formula & theory & remark & result \\
\hline
LiGa(111)/Zn$_2$SiO$_4$(21$\bar{3}$1) stack & r²SCAN+rVV10 & this method failed a lab check: work of separation & work of separation 1.77 J/m² \\
Hf$_3$AlN(001)/InGaO$_3$(0001) stack & r²SCAN+rVV10 & this method failed a lab check: work of separation & work of separation 3.63 J/m² \\
Ga$_2$Te$_5$(121)/cubic CuI(100) stack & r²SCAN+rVV10 & - & work of separation 0.312 J/m²; shortest distance across 2.44 Å; interface dipole -0.768 eV \\
AuZn(110)/CdCN$_2$(01$\bar{1}$2) stack & r²SCAN+rVV10 & this method failed a lab check: work of separation & work of separation 0.872 J/m² \\